DFT results

When the gas-phase reaction Al(CH3CH(CH2)CH3)2(CH2CHCH2) → AlH(CH3CH(CH2)CH3)(CH2CHCH2) + CH3C(CH2)CH3 is calculated with optB88-vdW//PBE0-D3(BJ) (remark: the same calculation in ωB97M-V missed its lab check), the reaction enthalpy at 298 K is 90.4 kJ/mol. We ran ωB97M-V//PBE0-D3(BJ) on the gas-phase reaction SbH2(OiPr) → SbH + iPrOH (remark: not checked against measurements) and found that its reaction enthalpy at 298 K is 92.8 kJ/mol, its Gibbs energy of reaction at 298 K and 1 bar is 49 kJ/mol, its Gibbs energy of reaction at 500 K and 1 bar is 19 kJ/mol and its Gibbs energy of reaction at 700 K and 1 bar is -12 kJ/mol.